Computed values

With transition-state theory on optB88-vdW//r2SCAN+rVV10, we obtain for the reaction O-H* + HfCpCl3 → O-Hf(C5H5)Cl2* + HCl (HfCpCl3 = trichloro(cyclopentadienyl)hafnium) at a full inhibitor layer of acetic acid (bound by AcOH + OH* → C2H3O2* + H2O; 6.7 per nm²), less one molecule per cell, on amorphous HfO2 with 6.7 OH/nm² (in-plane cell area 1.19 nm², pressure of the gas 10 Pa) (remark: not checked against measurements; a surface atom is drawn up, over an unknown barrier; from a constrained structure, not a true saddle; one patch of a glass that a learned potential made; with estimated vibrations) a log10 of the net turnover frequency in s⁻¹ at 150 °C, neglecting competing reactions of -16.1, a log10 of the net turnover frequency in s⁻¹ at 250 °C, neglecting competing reactions of -13.1 and a log10 of the net turnover frequency in s⁻¹ at 350 °C, neglecting competing reactions of -11.4.